Calculated properties

An O atom (neighbours Ga at 1.79 Å (which has 4 O), In at 2.02 Å (5 O)) in InGaZnO$_4$ (amorphous) (defect-free, quenched sample 8, 1 eV broadening, energy scale calibrated to ZnO's measured peak) was studied in LAK with a full core hole on r²SCAN geometries (remark: such values missed their lab check; a learned potential made the glass), where its oxygen K-edge photoabsorption onset (defined by σ reaching 0.25 Mb) equals 531.03 eV, its intensity-weighted mean energy of the O K-edge absorption (528–548 eV) equals 538.15 eV, its position of the 1st of 3 absorption peaks at the O K edge equals 533.3 eV, its energy of the 2nd of 3 maxima in the oxygen K-edge X-ray absorption spectrum equals 535.5 eV and its energy of the 3rd of 3 peaks in the O K-edge XAS spectrum equals 545.5 eV.